First-principles data

MoTaS3Te (P3m1, No. 156)
functional: rev-vdW-DF2
density of states within about 0.4 eV of the Fermi level: 0.453 states/eV per atom